Simulation summary

Formula & Symmetry & Case & Functional & Softest optical mode frequency at q = 0 (negative if unstable) [cm⁻¹] \\
\hline
rhombohedral Ga₄C₃ & #166 & -1.6% biaxial strain parallel to (0001) & DFT (r2SCAN) & 101.8 \\
β-WO₃ & #60 & 6 GPa & SevenNet-0 (machine-learned potential) & -77.36 \\
Pb4MgS5 & R-3m & at 1 GPa & hybrid DFT (HSE06) & 33.57 \\
LaIrH6 & R-3m & - & MACE-MPA-0 (machine-learned potential) & 60.10 \\